Computed values

According to r2SCAN, tetragonal chromium aluminum carbide CrAl₂C₂ (I-42d, #122) (no spin) has a heat of formation of 0.15 eV/atom.

At the rev-vdW-DF2 level, trigonal Cl2 Ge2 I2 Pt1 Te2 (P-3m1, #164) shows a heat of formation of -0.52 eV/atom.

According to r2SCAN, ThRu2Be2 (Fddd) has a heat of formation of -0.30 eV/atom.

According to r2SCAN, triclinic Al1 Mn4 N8 Si3 (P1, #1) has a heat of formation of -1.00 eV/atom.